DFT results

bare (1-102) surface of α-Al2O3, surface Al atom (bonded to 5 O, and to Cl of the adsorbate; 0.1 Å below the adsorbate-free surface's top heavy atom) beside reacted HCl (split into Cl (on Al) and H (on O)), coverage 0.82 per nm²
functional: PBEsol ΔSCF on r2SCAN+rVV10 geometries
remark: its lab check passed, but had no case like this; its calibration, in a metal, may not carry over; other products may be lower
Al 2p3/2 binding energy (referenced to the vacuum level of the adsorbate-free surface, calibrated to one measured line): 79.03 eV

bare (0001) β-Si3N4, Al atom (in C4H10AlO; bonded to O and C, and to 3 N of the surface) of the adsorbed product of the step AlMe2(OiPr) → AlMe(OiPr)* + Me*, coverage 0.67 per nm²
functional: HSE06 ΔSCF on r2SCAN+rVV10 geometries
remark: its lab check passed, but had no case like this; the surface is metastable, as it has a lower form; its calibration, in a metal, may not carry over; the product may have lower forms
Al 2p3/2 binding energy (referenced to the vacuum level of the adsorbate-free surface, calibrated to one measured line): 79.85 eV